crystal, space group, measured, functional, result
cyanospinel K2Hg(CN)4, -, "a = 12.79 Å (H1_1 (spinel type), diffraction)", vdW-DF3-opt2, a 12.741 Å
K3Ta2AsSe11, Cc, -, HSEsol, calculated minimum vertical gap between the valence and conduction bands 2.02 eV